[r2SCAN+rVV10] two-layer MoO3: reversible work of separation per unit interface area = 0.393 J/m², interlayer shear stiffness = 76.7 GPa/nm, vertical distance between the layers' facing surface atoms = 0.696 Å
[r2SCAN+rVV10] tetragonal Zr3Te(110)/perovskite YScO3(001) stack (remark: this method failed a lab check: work of separation): work of separation (WoS) = 2.16 J/m²